- Nb2CN (space group Cmc2_1), S_N center, 1 out of 8: HSE06 density of electronic states g(E) within roughly 0.4 eV on either side of the Fermi level 0.395 states/eV per atom
- Y4Ni6TlInGe8 (space group I-42m): HSE12 density of electronic states g(E) within roughly 0.4 eV on either side of the Fermi level 0.269 states/eV per atom, ΔE_mix vs. P-4m2 Y2Ni3TlGe4 and P-4m2 Y2Ni3InGe4 0.321 meV per atom
- C38-type MnAlGe, As_Al center, 1 out of 8: LDA density of electronic states g(E) within roughly 0.4 eV on either side of the Fermi level 0.737 states/eV per atom, spin polarization near the Fermi level -33.04 %, net spin magnetisation per cell 14.13 Bohr magnetons, largest on-site spin moment 1.814 Bohr magnetons
- Hf3ZrO (space group Pm-3m): r²SCAN+D3(BJ)-ATM density of electronic states g(E) within roughly 0.4 eV on either side of the Fermi level 0.674 states/eV per atom
- Ba3MgY3Se8 (space group R-3m), neutral Ba vacancy, 30-atom cell: PBEsol density of electronic states g(E) within roughly 0.4 eV on either side of the Fermi level 0.013 states/eV per atom
- CoNi3 (space group P-6m2): r²SCAN+rVV10 density of electronic states g(E) within roughly 0.4 eV on either side of the Fermi level 1.153 states/eV per atom, spin polarization near the Fermi level -73.18 %, largest on-site spin moment 1.970 Bohr magnetons; vs measured: CoNi3 (Fm-3m): ordered moment 1.9 μB (for Co, neutron diffraction)
- Ca2PdCuAl4 (space group Amm2): HSE06 density of electronic states g(E) within roughly 0.4 eV on either side of the Fermi level 0.324 states/eV per atom
- NiGaF6 (space group R-3), Ge_Ga center, 1 out of 4: PBEsol density of electronic states g(E) within roughly 0.4 eV on either side of the Fermi level 0.315 states/eV per atom, spin polarization near the Fermi level 6.99 %, net spin magnetisation per cell 5.673 Bohr magnetons, largest on-site spin moment 1.819 Bohr magnetons
- MoReS2Te2 (space group P3m1), Bi substituting for Re (site 1 of 2), 1 in 6: rVV10 density of electronic states g(E) within roughly 0.4 eV on either side of the Fermi level 0.465 states/eV per atom
- Sc3Ru2In3 (space group P31m), neutral Sc_In center, simulation box of 24 atoms: r²SCAN+D3(BJ)+SOC density of electronic states g(E) within roughly 0.4 eV on either side of the Fermi level 0.641 states/eV per atom
- Ni6InSn (space group P-6m2), Au_Ni center (site 2 of 2), 1 out of 18: r²SCAN density of electronic states g(E) within roughly 0.4 eV on either side of the Fermi level 0.935 states/eV per atom
- LaCu2GaGe (space group I4mm), Sn substituting for Ga, 1 in 5: PBEsol density of electronic states g(E) within roughly 0.4 eV on either side of the Fermi level 0.372 states/eV per atom
- PdCo2AuIn6 (space group Pm): LDA density of electronic states g(E) within roughly 0.4 eV on either side of the Fermi level 0.562 states/eV per atom
- TiVCSi (space group Pmm2): HSE06 density of electronic states g(E) within roughly 0.4 eV on either side of the Fermi level 0.424 states/eV per atom
- NbVF6 (space group Fm-3m): r²SCAN+rVV10 (remark: not the ground state) density of electronic states g(E) within roughly 0.4 eV on either side of the Fermi level 0.635 states/eV per atom, spin polarization near the Fermi level -57.05 %, largest on-site spin moment 2.290 Bohr magnetons
- Au6CuIn3 (space group R-3): HSE06 density of electronic states g(E) within roughly 0.4 eV on either side of the Fermi level 0.266 states/eV per atom
- Hf3VAl2C2 (space group P3m1): HSE12s density of electronic states g(E) within roughly 0.4 eV on either side of the Fermi level 0.343 states/eV per atom
- ZnNbF6 (space group P312), neutral F_i center, simulation box of 24 atoms: r²SCAN+SOC density of electronic states g(E) within roughly 0.4 eV on either side of the Fermi level 0.631 states/eV per atom
- Hf2GaBi3 (space group P-4m2): PBEsol density of electronic states g(E) within roughly 0.4 eV on either side of the Fermi level 0.445 states/eV per atom
- V2MoMn (space group P4/mmm), Cu_Mn center, 1 out of 8: SOGGA density of electronic states g(E) within roughly 0.4 eV on either side of the Fermi level 0.719 states/eV per atom
- WAl3 (space group Pmm2), Ta substituting for W, 1 in 8: r²SCAN density of electronic states g(E) within roughly 0.4 eV on either side of the Fermi level 0.321 states/eV per atom
- AlB2-type TaB2 (space group P6/mmm): SOGGA density of electronic states g(E) within roughly 0.4 eV on either side of the Fermi level 0.326 states/eV per atom
- Ti4MoRh11 (space group Ama2), distant dopant pair: HSE06 density of electronic states g(E) within roughly 0.4 eV on either side of the Fermi level 0.612 states/eV per atom
- NiCu7 (space group P2/m), neutral Cu vacancy (site 3 of 5), 32-atom cell: HSE06 density of electronic states g(E) within roughly 0.4 eV on either side of the Fermi level 0.276 states/eV per atom
- HfZr5N6 (space group P-6m2), neutral Hf vacancy, 48-atom cell: HSE06 density of electronic states g(E) within roughly 0.4 eV on either side of the Fermi level 0.213 states/eV per atom
- ScFeGa3 (space group Pm-3m), Zn_Ga center (10-fold site), 1 out of 18: r²SCAN density of electronic states g(E) within roughly 0.4 eV on either side of the Fermi level 0.481 states/eV per atom, spin polarization near the Fermi level -27.12 %, net spin magnetisation per cell 10.76 Bohr magnetons, largest on-site spin moment 2.120 Bohr magnetons
- Ni12Sn3Sb (space group P4/mmm): HSE06 density of electronic states g(E) within roughly 0.4 eV on either side of the Fermi level 0.290 states/eV per atom
- ZrIrRhIn (space group I-4m2), neutral Rh_Zr center, simulation box of 32 atoms: PBEsol density of electronic states g(E) within roughly 0.4 eV on either side of the Fermi level 0.365 states/eV per atom
- Sr3ZnN (space group Pm-3m), neutral Zn vacancy, 35-atom cell: r²SCAN density of electronic states g(E) within roughly 0.4 eV on either side of the Fermi level 0.692 states/eV per atom
- Nb6RhAu (space group Pm-3): r²SCAN+D3(BJ) density of electronic states g(E) within roughly 0.4 eV on either side of the Fermi level 0.951 states/eV per atom
- MgAgZn2Se4 (space group I-42m): HSEsol density of electronic states g(E) within roughly 0.4 eV on either side of the Fermi level 0.416 states/eV per atom
- VNi2Si3 (space group R3m), Ge_Si center (site 2 of 3), 1 out of 12: r²SCAN+SOC density of electronic states g(E) within roughly 0.4 eV on either side of the Fermi level 0.496 states/eV per atom